OH-terminated monoclinic HfO<sub>2</sub>(-111) (2.3 terminal and 2.3 bridging OH nm⁻²), MoCl5 adsorbed on a full inhibitor layer of aniline (bound by aniline + OH* → C6H6N* + H2O; 4.6 per nm²), 10 Pa gas pressure, 1.31 nm² cell | transition-state theory on HSE06-D3(BJ)//r2SCAN+rVV10 (remark: not checked against measurements; with estimated vibrations) | log10 θ<sub>eq</sub> of the intact molecule at 400 °C, neglecting reactions: -8.6